Relaxed structures from a DFT study of the In vacancy at the In core of the 30° Shockley partial in InP (F-43m)

They can include metastable forms and reference structures, such as a clean host or a free molecule. Learned potentials proposed many of the starting structures, and made any amorphous part.

The defect in the dipole's cell (In287P288, charge +3, net moment 0.8 μB), relaxed in r2SCAN:
575
Lattice="22.3452 -20.4671 0.9988 21.172 20.4671 -0.9253 0 0 16.707" pbc="T T T"
P 13.003 9.792 -0.393
P 27.512 9.784 -0.253
In 15.426 10.643 -0.278
In 29.912 10.632 -0.346
P 15.455 13.212 -0.271
P 17.892 6.394 -0.217
P 25.142 6.376 -0.174
In 20.31 7.232 -0.178
In 27.541 7.235 -0.229
P 20.281 9.789 -0.21
In 22.693 10.633 -0.203
P 22.695 13.19 -0.18
In 17.882 14.049 -0.193
In 25.102 14.038 -0.211
P 22.812 2.97 -0.077
In 17.968 3.841 -0.136
In 25.211 3.822 -0.088
P 17.948 16.611 -0.113
P 25.126 16.593 -0.137
In 20.375 17.471 -0.09
In 15.863 0.445 0.048
P 13.525 -0.478 0.143
P 20.557 -0.425 0.064
P 27.914 -0.413 0.137
In 22.965 0.417 0.065
P 18.303 -3.824 0.212
P 25.599 -3.825 0.234
In 20.712 -2.978 0.186
In 13.551 -3.033 0.291
In 28.018 -2.971 0.306
In 30.345 0.455 0.298
P 30.53 -7.225 0.416
In 11.178 -6.565 0.474
In 32.939 -6.306 0.523
P 11.228 -4.051 0.486
P 32.97 -3.721 0.452
P 8.741 -7.294 0.61
In 6.346 -3.008 0.723
In 35.396 -2.781 0.765
P 6.387 -0.445 0.857
P 35.327 -0.213 0.967
In 4.052 0.469 0.97
P 42.918 -0.434 1.063
In 40.518 0.424 1.118
P 4.407 3.003 1.226
In 6.861 3.833 1.295
In 35.947 3.875 1.445
P 6.922 6.389 1.42
P 35.968 6.427 1.526
P 9.972 -0.638 1.625
In 9.36 7.203 1.623
P 11.893 2.922 1.72
P 33.573 2.993 1.711
In 31.143 7.285 1.725
P 31.136 9.826 1.734
In 11.793 10.67 1.677
P 14.243 6.385 1.774
P 16.649 9.797 1.819
In 26.307 10.632 1.844
In 14.302 3.827 1.856
In 28.806 3.85 1.933
P 21.524 6.381 1.92
P 28.757 6.401 1.855
In 16.665 7.235 1.86
In 23.932 7.228 1.914
P 23.901 9.784 1.885
In 19.069 10.637 1.876
P 19.087 13.198 1.896
P 26.303 13.186 1.865
In 21.502 14.047 1.916
P 19.186 2.98 1.975
P 26.423 2.967 2.004
In 21.597 3.825 2
P 21.56 16.607 1.994
In 23.974 17.47 1.976
In 12.242 0.41 2.145
In 21.943 -16.613 2.216
P 16.959 -0.422 2.197
P 24.191 -0.44 2.161
In 19.362 0.431 2.159
In 26.588 0.412 2.154
P 19.534 -17.483 2.251
P 22.012 -14.055 2.318
In 24.43 -13.201 2.331
In 22 -6.389 2.348
P 21.935 -3.832 2.28
In 17.108 -2.976 2.305
In 24.349 -2.993 2.301
P 31.774 -0.201 2.333
In 17.209 -13.19 2.37
P 17.202 -10.638 2.412
P 24.456 -10.639 2.372
In 19.615 -9.788 2.367
In 26.879 -9.79 2.424
P 19.586 -7.233 2.358
P 26.882 -7.223 2.403
In 14.756 -6.399 2.441
P 14.713 -3.844 2.406
P 29.301 -3.782 2.402
In 29.306 -6.357 2.483
In 9.962 -3.102 2.468
In 31.7 -2.766 2.465
P 31.727 -10.686 2.573
In 12.376 -9.813 2.555
P 12.36 -7.267 2.599
P 34.156 -7.217 2.618
In 7.534 -6.441 2.706
In 36.576 -6.358 2.786
P 7.558 -3.889 2.762
P 36.618 -3.78 2.832
In 7.817 0.429 2.792
In 39.067 -2.976 2.96
In 36.755 0.452 3.009
P 2.957 -0.436 3.075
P 39.189 -0.412 3.138
In 0.569 0.439 3.117
P 8.134 2.928 3.369
P 37.105 2.975 3.507
In 34.77 7.259 3.63
In 10.593 3.723 3.747
P 10.584 6.308 3.734
In 32.332 3.886 3.753
P 32.36 6.434 3.785
In 12.999 7.213 3.844
P 13.003 9.789 3.782
In 29.924 10.657 3.832
In 27.546 7.245 3.946
P 27.523 9.797 3.925
In 15.422 10.652 3.89
P 15.441 13.225 3.885
P 15.529 2.973 3.982
P 29.985 2.972 4.028
In 17.953 3.823 4.046
P 17.886 6.382 3.961
P 25.149 6.381 4.004
In 20.304 7.228 4.001
P 20.282 9.788 3.967
In 22.696 10.638 3.975
P 22.71 13.199 3.996
In 17.87 14.053 3.975
In 25.121 14.055 3.966
P 17.929 16.618 4.044
P 25.185 16.617 4.039
In 30.132 0.396 4.141
P 22.818 2.972 4.1
In 25.215 3.827 4.082
In 20.355 17.471 4.081
P 20.598 -0.432 4.238
In 15.668 0.429 4.248
In 22.994 0.422 4.243
P 23.13 -17.473 4.303
In 18.331 -16.614 4.34
In 25.554 -16.611 4.319
P 27.757 -0.455 4.282
P 18.392 -14.057 4.446
P 25.628 -14.054 4.424
In 20.805 -13.199 4.409
P 23.213 -7.237 4.443
In 18.381 -6.391 4.449
P 18.323 -3.836 4.387
P 25.574 -3.844 4.407
In 20.726 -2.985 4.364
In 27.993 -3.004 4.449
P 13.227 -0.433 4.369
In 28.055 -13.211 4.499
P 20.816 -10.642 4.454
P 28.089 -10.647 4.523
In 16.002 -9.798 4.511
In 23.234 -9.795 4.455
P 15.977 -7.248 4.511
In 25.633 -6.402 4.476
In 13.478 -2.983 4.473
P 13.6 -10.667 4.604
In 30.516 -9.805 4.641
P 30.527 -7.229 4.589
P 32.964 -3.748 4.579
In 11.115 -6.356 4.661
In 32.941 -6.336 4.679
P 11.06 -3.767 4.679
P 8.735 -7.261 4.788
In 6.433 -3.002 4.893
In 35.41 -2.997 4.949
P 6.724 -0.441 4.984
In 4.278 0.427 5.115
P 35.692 -0.428 5.22
P 42.825 -0.432 5.228
In 40.428 0.439 5.242
P 4.442 2.981 5.392
In 6.883 3.815 5.453
In 33.484 0.632 5.632
In 35.969 3.915 5.598
P 6.93 6.377 5.582
P 35.974 6.45 5.71
In 9.363 7.201 5.792
P 11.844 2.887 5.928
P 33.555 3.119 5.861
In 31.145 7.27 5.887
P 31.138 9.814 5.901
In 11.791 10.663 5.851
In 14.275 3.797 6.044
P 14.23 6.363 5.955
P 28.757 6.399 6.033
In 16.653 7.227 6.033
P 16.641 9.793 5.988
In 19.063 10.636 6.048
In 26.305 10.627 6.019
P 26.297 13.179 6.048
P 19.192 2.98 6.149
In 28.79 3.85 6.094
P 21.525 6.381 6.096
In 23.933 7.226 6.09
P 23.9 9.781 6.062
P 19.082 13.2 6.062
In 21.5 14.05 6.085
In 23.975 17.481 6.132
P 26.414 2.97 6.188
In 21.601 3.826 6.176
P 21.56 16.612 6.155
P 16.977 -0.431 6.296
P 31.358 -0.444 6.349
In 19.372 0.43 6.298
P 19.509 -17.48 6.42
In 21.924 -16.611 6.391
P 24.183 -0.44 6.359
In 26.575 0.422 6.357
P 21.999 -14.056 6.492
In 17.213 -13.179 6.545
In 24.416 -13.199 6.508
P 24.444 -10.642 6.547
In 19.616 -9.785 6.547
P 19.586 -7.231 6.542
In 22 -6.39 6.529
P 14.713 -3.854 6.532
P 21.935 -3.833 6.467
In 17.106 -2.984 6.462
In 24.348 -2.994 6.481
P 17.205 -10.63 6.596
In 26.868 -9.805 6.604
P 26.86 -7.243 6.578
In 14.761 -6.408 6.597
P 29.248 -3.835 6.571
In 31.677 -2.994 6.629
In 12.109 0.404 6.565
P 31.726 -10.689 6.746
In 12.377 -9.822 6.683
P 12.362 -7.277 6.686
In 29.283 -6.403 6.659
P 34.155 -7.224 6.793
In 7.529 -6.455 6.898
In 9.929 -3.102 6.908
In 36.588 -6.406 6.981
P 7.529 -3.908 6.984
P 36.641 -3.833 7.047
In 39.086 -3.005 7.145
P 2.967 -0.421 7.161
In 0.564 0.439 7.227
In 7.681 0.445 7.216
P 39.27 -0.441 7.35
In 36.911 0.481 7.349
P 8.091 2.963 7.57
P 9.933 -0.629 7.733
P 37.097 3.013 7.683
In 34.775 7.305 7.811
In 10.562 3.742 7.943
P 10.573 6.321 7.912
In 32.333 3.938 7.969
P 32.368 6.467 7.97
In 12.994 7.213 8.021
P 13.002 9.788 7.959
In 29.917 10.624 8.008
P 17.891 6.397 8.135
In 27.542 7.234 8.126
P 20.278 9.79 8.141
P 27.514 9.783 8.103
In 15.428 10.636 8.072
In 22.692 10.634 8.15
P 15.455 13.205 8.078
In 25.1 14.038 8.142
P 15.558 2.979 8.156
P 29.998 3.003 8.199
In 17.968 3.843 8.218
P 25.144 6.378 8.184
In 20.309 7.233 8.175
P 22.693 13.191 8.171
In 17.882 14.046 8.155
P 17.949 16.612 8.23
P 25.125 16.594 8.215
P 22.811 2.969 8.281
In 25.208 3.825 8.268
In 20.379 17.473 8.26
P 20.555 -0.426 8.424
In 15.865 0.445 8.404
In 22.961 0.417 8.43
In 30.158 0.469 8.422
P 23.129 -17.475 8.466
In 18.342 -16.604 8.52
In 25.558 -16.616 8.477
In 20.711 -2.979 8.542
P 13.526 -0.479 8.498
P 27.803 -0.452 8.459
P 18.394 -14.051 8.623
P 25.628 -14.059 8.589
In 20.807 -13.197 8.588
P 20.82 -10.641 8.631
In 23.235 -9.795 8.635
P 23.217 -7.237 8.621
In 18.37 -6.381 8.628
P 18.303 -3.825 8.566
P 25.581 -3.84 8.585
In 13.552 -3.033 8.645
In 28 -3.009 8.637
In 28.059 -13.228 8.666
P 28.087 -10.661 8.698
In 15.993 -9.782 8.689
P 15.96 -7.229 8.692
In 25.635 -6.4 8.656
P 13.579 -10.617 8.783
In 30.514 -9.819 8.819
P 30.521 -7.242 8.767
In 11.18 -6.568 8.828
P 11.229 -4.053 8.84
P 32.962 -3.772 8.776
In 32.942 -6.367 8.864
P 8.744 -7.3 8.963
In 6.346 -3.009 9.076
In 35.413 -3.017 9.137
P 6.384 -0.445 9.207
In 4.049 0.468 9.315
P 35.693 -0.44 9.44
P 42.905 -0.43 9.407
In 40.508 0.437 9.446
P 4.405 3.001 9.576
In 6.859 3.83 9.648
In 35.985 3.937 9.801
P 6.919 6.386 9.773
P 35.981 6.466 9.881
P 9.97 -0.638 9.978
In 33.547 0.667 10.014
In 9.358 7.197 9.977
In 11.792 10.655 10.033
P 11.892 2.921 10.074
P 33.567 3.152 10.067
P 14.241 6.386 10.129
In 31.153 7.275 10.082
P 31.141 9.816 10.088
In 14.302 3.828 10.21
P 28.764 6.399 10.212
In 16.663 7.235 10.213
P 16.646 9.797 10.174
P 23.901 9.785 10.238
In 19.067 10.636 10.228
In 26.307 10.633 10.198
P 19.085 13.197 10.246
P 26.303 13.187 10.218
P 19.187 2.982 10.33
In 28.8 3.852 10.294
P 21.523 6.383 10.274
In 23.931 7.23 10.27
In 21.501 14.047 10.267
P 21.56 16.608 10.344
In 23.974 17.471 10.328
P 26.426 2.966 10.364
In 21.597 3.827 10.358
P 24.202 -0.438 10.525
In 12.241 0.41 10.498
In 19.365 0.433 10.519
In 26.597 0.418 10.539
P 19.518 -17.476 10.598
In 21.937 -16.613 10.565
P 21.938 -3.829 10.635
P 16.962 -0.421 10.554
P 31.392 -0.433 10.567
P 22.004 -14.057 10.669
In 17.222 -13.17 10.723
In 24.424 -13.207 10.684
P 24.447 -10.647 10.725
In 19.62 -9.781 10.721
P 19.589 -7.227 10.712
In 22.002 -6.385 10.702
In 17.109 -2.975 10.66
In 24.351 -2.993 10.658
P 17.208 -10.624 10.765
In 26.869 -9.807 10.778
P 26.862 -7.243 10.756
In 14.757 -6.399 10.795
In 29.285 -6.405 10.84
P 14.714 -3.844 10.76
P 29.251 -3.834 10.756
In 9.962 -3.104 10.821
In 31.679 -3.003 10.83
P 31.723 -10.693 10.929
In 12.38 -9.814 10.909
P 12.361 -7.269 10.953
P 34.157 -7.231 10.979
In 7.535 -6.444 11.058
P 7.558 -3.891 11.115
In 7.814 0.429 11.143
In 36.591 -6.415 11.163
P 36.644 -3.841 11.231
In 39.089 -3.009 11.322
P 2.959 -0.436 11.422
P 39.289 -0.443 11.521
In 0.573 0.44 11.46
In 36.935 0.487 11.575
P 8.133 2.927 11.722
P 37.106 3.024 11.876
In 34.788 7.273 12.002
In 10.592 3.723 12.101
P 10.582 6.307 12.089
P 13.001 9.788 12.143
In 32.346 3.929 12.204
P 32.373 6.458 12.161
In 12.998 7.212 12.2
In 29.927 10.652 12.185
P 15.528 2.974 12.336
P 17.884 6.383 12.315
In 27.55 7.243 12.305
P 20.281 9.789 12.32
P 27.525 9.795 12.278
In 15.424 10.64 12.255
In 22.694 10.639 12.328
P 15.446 13.21 12.269
P 22.709 13.2 12.349
In 17.875 14.04 12.335
In 25.12 14.056 12.319
P 30.008 2.995 12.391
In 17.952 3.824 12.399
In 25.221 3.828 12.447
P 25.152 6.381 12.358
In 20.302 7.23 12.354
P 17.94 16.602 12.409
P 25.184 16.618 12.392
In 20.363 17.464 12.44
P 22.824 2.973 12.455
P 23.128 -17.472 12.65
P 20.612 -0.427 12.597
P 27.819 -0.448 12.648
In 15.665 0.429 12.601
In 23.012 0.423 12.612
In 18.352 -16.597 12.703
In 25.553 -16.611 12.669
P 18.328 -3.832 12.742
In 20.731 -2.981 12.72
P 13.225 -0.434 12.723
In 30.183 0.466 12.67
P 25.627 -14.055 12.776
P 18.397 -14.044 12.802
In 20.812 -13.193 12.765
P 20.82 -10.636 12.808
In 23.237 -9.791 12.81
P 23.216 -7.232 12.798
In 18.385 -6.386 12.804
In 25.636 -6.397 12.834
P 25.582 -3.836 12.763
In 13.478 -2.984 12.826
In 28.002 -3.006 12.827
In 28.054 -13.213 12.853
P 28.087 -10.649 12.878
In 16.008 -9.791 12.868
P 15.981 -7.242 12.866
P 30.525 -7.233 12.948
P 13.607 -10.657 12.963
In 30.515 -9.81 12.998
In 11.116 -6.357 13.013
In 32.945 -6.354 13.047
P 11.059 -3.768 13.032
P 32.972 -3.761 12.965
P 8.737 -7.264 13.141
In 6.432 -3.002 13.245
In 35.431 -3.001 13.327
P 6.724 -0.441 13.337
In 4.278 0.428 13.467
P 35.735 -0.443 13.649
P 42.871 -0.44 13.587
In 40.493 0.445 13.631
P 4.441 2.983 13.744
In 6.883 3.816 13.807
P 6.931 6.379 13.937
In 35.997 3.919 14.022
P 35.988 6.456 14.079
In 9.363 7.204 14.147
In 11.79 10.674 14.212
P 11.843 2.888 14.281
P 33.583 3.135 14.283
P 14.229 6.363 14.31
In 31.148 7.276 14.262
P 31.139 9.818 14.261
In 33.624 0.639 14.414
In 14.274 3.797 14.398
P 21.524 6.382 14.447
P 28.762 6.394 14.388
In 16.653 7.223 14.39
In 23.932 7.227 14.442
P 16.643 9.788 14.35
P 23.899 9.782 14.413
In 19.065 10.633 14.405
In 26.305 10.628 14.371
P 19.085 13.196 14.424
P 26.297 13.18 14.4
In 21.502 14.048 14.441
P 19.192 2.981 14.501
P 26.429 2.965 14.542
In 21.601 3.827 14.528
In 28.807 3.844 14.491
P 21.563 16.609 14.515
In 23.977 17.48 14.488
P 16.977 -0.431 14.649
In 19.372 0.431 14.648
In 21.937 -16.607 14.745
P 24.23 -0.43 14.719
P 19.523 -17.471 14.778
P 22.006 -14.051 14.847
P 21.945 -3.825 14.821
In 17.107 -2.983 14.815
In 24.359 -2.985 14.842
P 31.409 -0.421 14.797
In 26.642 0.418 14.752
In 17.224 -13.172 14.909
In 24.422 -13.194 14.863
P 24.448 -10.637 14.902
In 19.623 -9.779 14.903
P 19.592 -7.225 14.897
P 26.865 -7.236 14.934
In 22.006 -6.383 14.884
P 14.714 -3.853 14.886
P 29.256 -3.824 14.939
In 12.107 0.404 14.918
P 17.211 -10.624 14.953
In 12.378 -9.819 15.042
In 26.871 -9.798 14.959
P 12.363 -7.275 15.041
In 14.762 -6.406 14.952
In 29.287 -6.391 15.019
In 31.687 -2.986 15.027
P 31.726 -10.686 15.104
P 34.152 -7.212 15.167
In 7.528 -6.454 15.249
P 7.529 -3.907 15.337
In 9.928 -3.101 15.261
In 36.581 -6.384 15.352
P 36.631 -3.815 15.439
In 39.085 -3.013 15.504
P 2.981 -0.423 15.52
In 0.582 0.439 15.595
In 7.679 0.446 15.57
P 39.337 -0.459 15.709
In 36.964 0.396 15.861
P 8.09 2.964 15.924
P 9.931 -0.629 16.087
P 37.144 2.976 16.06
In 34.772 7.302 16.177
In 10.561 3.744 16.297
P 10.574 6.323 16.267
P 32.369 6.463 16.34
In 32.359 3.921 16.416
In 12.995 7.216 16.375
P 15.557 2.978 16.509
P 30.018 2.977 16.566
P 23.136 -17.473 16.822
In 25.563 -16.613 16.832
In 18.355 -16.602 16.887
P 25.633 -14.055 16.944
In 20.816 -13.191 16.945
P 18.407 -14.048 16.982
In 28.063 -13.221 17.021
P 20.827 -10.635 16.986
In 15.993 -9.782 17.045
In 23.243 -9.787 16.99
P 15.961 -7.229 17.047
P 23.227 -7.228 16.976
In 18.371 -6.381 16.981
In 25.647 -6.386 17.014
P 28.093 -10.653 17.052
P 13.58 -10.618 17.14
In 30.518 -9.803 17.175
